Computed values

LAK on r²SCAN geometries run on InGaZnO4 (amorphous, quench rate = 270 K/ps), O atom (bonded to 3 Ga; 2.19 Å from the defect) at an O vacancy holding two H (charge +2; as one H on metal and a hydroxyl; the missing O was bonded to 2 In and 2 Ga; nearest metals Ga at 1.8 Å, In at 2.0 Å, Ga at 2.4 Å, In at 2.6 Å and In at 3.7 Å) (remark: such values missed their lab check; a learned potential made the glass) finished: quadrupole coupling C_Q of ¹⁷O = 5.44 MHz